r²SCAN on HSE06 geometries gives Ca substituting for Al (Ca_Al) in α-aluminium oxide (space group R-3c, rhombohedral) (charge +1, spin 1, about C1 symmetry, nucleus: Al with 6 O at 1.85 to 1.97 Å, 1.87 Å from the atom with the most spin) a quadrupole coupling constant CQ(²⁷Al) of 1.17 MHz and a net unpaired spin inside the atomic Voronoi polyhedron of -0.004 electrons.
DFT-HSE06 predicts that Sb substituting for N (Sb_N) in wurtzite aluminium nitride (charge +1, spin 1/2, about C3v symmetry, nucleus: Al with 4 N at 1.85 to 1.95 Å and 1 Al at 2.61 Å, 4.73 Å from the atom with the most spin, mean of 3 alike) (remark: the sign means little, as η is near 1) has a quadrupole coupling constant CQ(²⁷Al) of -7.28 MHz and a η of 0.97.